## Ag$_4$SSe (space group P4mm), $\mathrm{Zn_{Ag}}$, 1/16 substitution
r2SCAN results
substitution energy E$_{sub}$: 0.70 eV

## CdSiP2 (space group I-42d), Se substituting for Si, 1 in 8
PBEsol results
calculated largest eigenvalue gap in the neighborhood of the Fermi level: 0.532 eV
calculated E$_{LUMO}$ − E$_{HOMO}$: 0.532 eV
experiment: undoped CdSiP2 (I-42d): band gap = 2.2 eV

## (1 1 0) chalcopyrite ZnSiSb$_2$ surface, d$_{slab}$ = 8.5 Å
r2SCAN+D4 results
electron affinity: 4.60 eV

## TaNbP$_2$ (space group Pc)
r2SCAN results
cell length a: 4.709 Å
b lattice parameter: 9.418 Å
c-axis lattice parameter: 6.185 Å
lattice parameter β (conventional cell): 112.4 degrees